PBE predicts that monoclinic HfWO4 (P2_1) has a mean distance from W to its 7 nearest neighbours of 2.104 Å.